Simulation summary

compound  symmetry  case  functional  result  experiment
ilmenite-type SnCdO3  -  -  HSE06  computed largest energy gap near the Fermi level 2.795 eV; computed E_LUMO − E_HOMO 2.795 eV  band gap 3.07 eV (ilmenite)
SnZrS4  -  nanosheet  GAM  ionization energy 6.70 eV  -
InPd14Mg  P4/mmm  neutral In-on-Pd antisite (In_Pd) (site 4 of 5), supercell size: 32 atoms  LDA (VWN)  D(E) averaged from about 0.4 eV below to about 0.4 eV above E_F 1.117 states/eV per atom  -
GaCuPdCa (11-20)  R3m  film thickness 4.3 Å  r2SCAN  mean nearest-neighbor separation 2.575 Å; slab thickness between the outermost nuclei 2.095 Å; closest atom–atom distance 2.458 Å  -
BiMoTi4 (010)  C2/m  film thickness 3.4 Å  MACE-MPA-0 (machine-learned potential)  surface formation energy 1.51 J/m2  -
Zn2Hg3MgCd2S8  C2  -  r2SCAN  average distance between Hg and its 4 nearest neighbours 2.569 Å; average distance between Mg and its 4 nearest neighbours 2.452 Å  -
PtNaCsAs2 (100)  Cmcm  film thickness 6.8 Å  AM05  ionization energy 1.11 eV  -
Ga3NbTi4  I4/mcm  -  PBEsol  transverse sound velocity v_t of the polycrystalline aggregate 3.288 km/s; Debye temperature from elastic wave velocities 433.6 K  -